Simulation summary

Q: What does r2SCAN+U give for KMoO(PO4)Cl [P4/nmm, No. 129]?
A: The formation energy relative to the convex hull is 0.0 meV/atom and the mass per unit volume is 3.05 g/cm^3.

Task: estimate the r²SCAN result for LaMg2Ga [Cmcm, No. 63].
Answer: electric field gradient Vzz at La 11.9 ×10²¹ V/m², EFG asymmetry parameter η at the La site 0.58, modulus of the lanthanum nuclear quadrupole coupling e²Qq/h 59.4 MHz, highest La NQR frequency 12.3 MHz, electric field gradient Vzz at Mg -0.40 ×10²¹ V/m² and EFG asymmetry parameter η at the Mg site 0.58

Task: estimate the r²SCAN result for MnFeS3 [P21/m, No. 11].
Answer: E_f -0.65 eV per atom

Task: estimate the r2SCAN+U+rVV10 result for CuMn3I8 [C2/m].
Answer: abs(m_spin) on Cu (SOC) 0.32 μB, abs(m_spin) on Mn (SOC) 4.60 μB and total spin magnetic moment with spin-orbit coupling 14.05 μB per formula unit

Task: estimate the r2SCAN+rVV10 result for RuS3Cl8 [P-1, No. 2].
Answer: 4d-projected electron count per Ru site in the occupied bands 6.9, band center ε_4d − E_VBM of occupied Ru states -1.96 eV, 3p-projected electron count per S site in the occupied bands 3.6, 3p-projected electron count per Cl site in the occupied bands 5.2 and band center ε_3p − E_VBM of occupied Cl states -2.83 eV

Task: estimate the r2SCAN+rVV10 result for OsCl2F3 [P-1, No. 2].
Answer: distance between the nearest osmium and fluorine atoms 1.85 Å and distance between the nearest osmium and chlorine atoms 2.18 Å

Q: What does HSE give for Cs5IO6 [C2/m]?
A: The calculated direct gap Eg^dir is 3.12 eV, the calculated band gap with SOC is 3.10 eV and the calculated smallest direct gap including spin–orbit coupling (SOC) is 3.12 eV.

Q: What does r²SCAN give for MgWNi6 [P4/mmm]?
A: The NN Ni–Ni separation is 2.50 Å, the distance between the nearest tungsten and nickel atoms is 2.50 Å and the distance between the nearest magnesium and nickel atoms is 2.55 Å.

Task: estimate the r2SCAN+rVV10 result for Rb2Hg2SnI4 [I4/mmm, No. 139].
Answer: ε1 at 633 nm 6.2 and imaginary part of the relative permittivity at 633 nm 3.3

Task: estimate the r²SCAN result for La3AlSn [C2/m, No. 12].
Answer: La 5d PDOS at EF (states/eV/La atom) 0.64, La 4f PDOS at EF (states/eV/La atom) 0.057, Al 3p PDOS at EF (states/eV/Al atom) 0.23, Sn 5s PDOS at EF (states/eV/Sn atom) 0.010 and Sn 5p PDOS at EF (states/eV/Sn atom) 0.21

Q: What does r2SCAN+rVV10 give for TaNiS3 [P21/m]?
A: The average Ni Bader charge is 0.44 e, the average Ta Bader charge is 2.02 e and the average S Bader charge is -0.82 e.

Task: estimate the r2SCAN+rVV10 result for K3TlPu2Se6 [C2/m, No. 12].
Answer: magnetic moment 0.67 Bohr magnetons per atom

Q: What does r2SCAN+U give for Cr2RhWO8 [Cmmm, No. 65]?
A: The C11 is 568 GPa, the C12 is 30.4 GPa, the C13 is 154 GPa, the C22 is 434 GPa, the C23 is 170 GPa and the C33 is 424 GPa.

Task: estimate the r2SCAN+U result for MnV2O6 [C2/m].
Answer: C46 0.6 GPa

Q: What does r²SCAN give for Sc2Co2Si [Immm]?
A: The Sc 3d PDOS at EF (states/eV/Sc atom) is 0.50, the Co 3d PDOS at EF (states/eV/Co atom) is 0.47 and the Si 3p PDOS at EF (states/eV/Si atom) is 0.25.

Q: What does r2SCAN+rVV10 give for C6H7ClIN [Pca21, No. 29]?
A: The ⟨V_Bader⟩(C) is 11.3 Å³, the ⟨V_Bader⟩(H) is 5.0 Å³, the ⟨V_Bader⟩(N) is 13.9 Å³, the ⟨V_Bader⟩(I) is 47.1 Å³ and the ⟨V_Bader⟩(Cl) is 37.4 Å³.

Q: What does r2SCAN+U give for K2ScV3F12 [R-3m, No. 166]?
A: The saturation magnetization is 0.32 T and the spin polarization ratio at the Fermi level is 100 %.

Q: What does r²SCAN give for Co4Ir [I4/m, No. 87] (remark: metallic, and in good metals electrons carry most of the heat)?
A: The Pugh's ratio B/G is 2.14, the speed of sound (longitudinal) is 5.42 km s⁻¹, the speed of sound (transverse waves) is 2.91 km s⁻¹, the average sound velocity is 3.25 km s⁻¹, the ΘD is 425 K and the κL,min is 1.2 W/m·K.

Q: What does r²SCAN give for Ba3LaInW2O12 [R3m]?
A: The ⟨V_Bader⟩(Ba) is 21.0 Å³, the ⟨V_Bader⟩(La) is 19.4 Å³, the ⟨V_Bader⟩(In) is 10.8 Å³, the ⟨V_Bader⟩(W) is 8.5 Å³ and the ⟨V_Bader⟩(O) is 12.6 Å³.

Q: What does r²SCAN give for Ta3W2Mo [P4/mmm, No. 123]?
A: The distance between the nearest tantalum and molybdenum atoms is 2.79 Å and the distance between the nearest tantalum and tungsten atoms is 2.79 Å.

Task: estimate the r²SCAN result for LaRhGa2 [Cmmm, No. 65].
Answer: interband ε2 at 0.5 eV 45, interband ε2 at 0.75 eV 44, interband ε2 at 1 eV 34, interband ε2 at 1.25 eV 25, interband ε2 at 1.5 eV 16 and interband ε2 at 2 eV 13

Task: estimate the r2SCAN+rVV10 result for C10H12N2O3 [P21, No. 4].
Answer: E_f -0.34 eV per atom

Task: estimate the r²SCAN result for Ca2Rh3Ir [P63/mmc, No. 194].
Answer: σ_abs/V for a small spherical nanoparticle in water at λ = 400–700 nm 15 μm²/μm³ and σ_abs/V for a small spherical nanoparticle in water at λ = 700–1350 nm 4.0 μm²/μm³

Q: What does r²SCAN give for Ca2CuAu4Ga3 [P-4m2, No. 115]?
A: The resistivity × MFP, worst axis is 20.2 ×10⁻¹⁶ Ω m².